DFT results

formula	symmetry	case	method	remark	result
Zr6WPt	I4/mmm	-2.4% uniaxial strain along [110]	HSE06	without LO-TO splitting	highest-frequency Γ mode without LO–TO splitting 209 cm⁻¹
NaRbK2OI2	I4mm	-	LDA	doubtful	hole effective mass (harmonic mean over directions) 1.367 m₀